With RPBE, we obtain for Al4 Cu1 Pt1 in I422, no. 97 (remark: doubtful: it includes the strain energy of another functional's geometry) an enthalpy of formation of -0.43 eV atom⁻¹. Calculations on Al3 Ni1 in P-6m2, no. 187 with DFT-r2SCAN (remark: doubtful) yield a ⟨v_F⟩ of 5.946 10⁵ m/s.